Calculated properties

Eu1 Ge2 O5 (No. 15), 151Eu nuclear gamma resonance (NGR) spectrum by r2SCAN -> isomer shift at Eu nuclei (EuF$_3$ standard) -11.3 mm/s, quadrupolar coupling constant at the Eu nucleus 28.36 mm/s, V$_{zz}$(Eu) 22.6 ×10²¹ V/m², europium electric field gradient (EFG) asymmetry parameter 0.17
Na4GaRh3S8 (R-3m) by r2SCAN -> CBM effective mass 0.51 mₑ
As1 Rh1 Y1 (No. 62) by r2SCAN -> Y-4d N(E$_F$) per eV per Y atom 0.50, Rh-4d N(E$_F$) per eV per Rh atom 0.99, As-4s N(E$_F$) per eV per As atom 0.012, As-4p N(E$_F$) per eV per As atom 0.42
C2 Cu1 Sb1 Sc4 (No. 187) by r2SCAN -> optical reflectivity R at 450 nm 50 %, optical reflectivity R at 550 nm 49 %, optical reflectivity R at 633 nm 48 %, optical reflectivity R at 650 nm 47 %
thallium tetrachlorozincate (No. 11) by r²SCAN+rVV10 -> density of states effective mass for electrons 0.91 mₑ, electron effective density of states (Nc) at 300 K 2.2e+19 cm⁻³, energy offset of the second conduction band from the first 0.16 eV, effective mass of holes 1.9 mₑ, m$_{dh}$* 3.1 mₑ, effective valence band density of states (300 K) 1.3e+20 cm⁻³
As2 Ba1 Ca1 (No. 189) by r²SCAN+rVV10 -> shear modulus G 22.5 GPa, Young modulus 57.7 GPa, Poisson's ratio σ 0.28, D$_{calc}$ 4.38 g/cc, bulk modulus of elasticity 43.9 GPa, universal anisotropy index (5G_V/G$_R$ + K$_V$/K$_R$ − 6) 0.04
SrHfS3 (C2/m) by r2SCAN -> rate of change of the band gap with pressure -23.2 meV/GPa, calculated dE_g/d ln V 0.94 eV, calculated V(∂E$_g$^dir/∂V) 1.13 eV, bulk modulus of elasticity 40.5 GPa
Ca2 In1 N1 Sr1 (No. 123) by r²SCAN+rVV10 -> plasma frequency ω$_p$ 2.44 eV, Fermi-surface rms average of v$_F$ 3.67 ×10⁵ m/s, product of electrical resistivity ρ and carrier mean free path λ 31.9 ×10⁻¹⁶ Ω m², lowest Drude plasma frequency 2.43 eV, maximum Drude plasma frequency 2.45 eV, product of bulk resistivity and mean free path (ρ$_{0λ}$) along the optimal axis 31.4 ×10⁻¹⁶ Ω m²